PBE0 gives LuZnF5 (C2/c) (remark: without LO-TO splitting) a highest phonon wavenumber at q = 0 (without LO–TO splitting) of 585 cm^-1.